## ZnAl2O4 spinel (Fd-3m)
r2SCAN results
Poisson's ratio from the Hill-averaged bulk and shear moduli: 0.280
longitudinal wave velocity of the polycrystalline aggregate: 8.817 km/s
speed of sound (shear waves, polycrystal): 4.874 km/s
ΘD (elastic): 765.7 K